Q: What does r2SCAN give for the (100) surface of SrTeO3 (P21/c) (ending in O over Te)?
A: The surface energy is 0.21 J m⁻².

Q: What does r2SCAN give for Cd4ZnO5(11-20) surface (R3m, rhombohedral) (terminated by Cd4ZnO5 over Cd4ZnO5)?
A: The surface energy is 0.79 J m⁻².

Task: estimate the r²SCAN+rVV10 result for SnGeO3(100) surface (P21/c, monoclinic) (terminated by O over Ge).
Answer: surface energy 0.10 J m⁻²

Q: What does r2SCAN give for the (20-1) surface of ZrTi4N (C2/c) (ending in half a plane of N over ZrTi4)?
A: The surface energy is 2.32 J m⁻².

Task: estimate the r2SCAN result for the (10-10) surface of Cr2N (P-31m) (ending in half a plane of Cr2N over Cr2N and Cr2N).
Answer: surface energy 2.18 J m⁻²

Task: estimate the r2SCAN result for Sc4Ru3Al(01-12) surface (R-3m, rhombohedral) (terminated by half a layer of Ru over 2 Sc).
Answer: surface energy 2.01 J m⁻²

Task: estimate the r²SCAN+U result for SrNi2(AsO4)2(01-12) surface (R-3, rhombohedral) (terminated by O over Ni).
Answer: surface energy 0.75 J m⁻²

Task: estimate the r2SCAN result for AuSn4(103) surface (I41/a, tetragonal) (terminated by AuSn over Sn).
Answer: surface energy 0.42 J m⁻²

Q: What does r2SCAN give for Cs2NaC6N9(11-20) surface (P63/m, hexagonal) (terminated by N over half a layer of C4N4, half a layer of C4N4, N and N)?
A: The surface energy is 0.19 J m⁻².

Task: estimate the r2SCAN result for BaInNbO5(110) surface (C2/c, monoclinic) (terminated by O over Ba).
Answer: surface energy 0.76 J m⁻²

Task: estimate the r2SCAN result for the (100) surface of HfVSi (P4/nmm) (ending in HfVSi over HfVSi).
Answer: surface energy 2.78 J m⁻²

Q: What does r2SCAN give for Ca2YIrO6(010) surface (P21/c, monoclinic) (terminated by O over O)?
A: The surface energy is 1.46 J m⁻².